Within r2SCAN+U, MgFeTi₄O₁₀ (space group Amm2) is found to have a formation energy of a surface O vacancy of 4.79 eV. spinel CoCr₂O₄ was studied in r2SCAN+U, where its formation energy of a surface O vacancy equals 4.11 eV. Y₂MoO₆ (space group P2₁2₁2₁) (element: O, face: (1 0 1)) was studied in r²SCAN, where its formation energy of a surface O vacancy equals 2.38 eV. Within r2SCAN+U, LiMnSi₂O₆ (space group C2/c) is found to have a formation energy of a surface O vacancy of 2.25 eV.